Crystal; Space group; System; Theory; Valence band maximum below the vacuum level [eV]
Sr5SSe4; I4/mmm; (100) surface, 8.7 Å film; rMS-RPBEl; 4.04
BiPb2ScO6; P21/c, No. 14; (010) surface plane, 11.7 Å thick layer; DFT-LDA; 6.18
CaGa2SiN4; I-42m; (100) surface, 4.9 Å film; GGA-PBEsol; 4.94
GeSb2Te4 (GST124); Pbam, No. 55; ultrathin sheet, 1L; DFT-LDA; 4.43
alpha-sodium monouranate; -; (100) surface plane, 5.7 Å thick layer; r²SCAN; 5.73
PbHfO3; C2/m; (110) surface, 3.7 Å film; rev-vdW-DF2; 5.60
Pb2SeTe; Pmmn; (100) surface, 4.4 Å film; GGA-PBEsol; 4.51
ZnHfN2; R-3m; (11-20) surface, 13.2 Å film; HSE03; 4.72
ordered Sc0.2In0.8N; I4/m, No. 87; (100) surface plane, 14.6 Å thick layer; r²SCAN; 4.44
Ca2H3Br; P-3m1, No. 164; (10-10) surface plane, 10.0 Å thick layer; HSE; 3.80
Sc2Te3; R-3; (11-20) surface, 7.0 Å film; EV93; 5.28
chalcopyrite In0.5Ga0.5Sb; -; (110) surface plane, 11.2 Å thick layer; WC; 4.44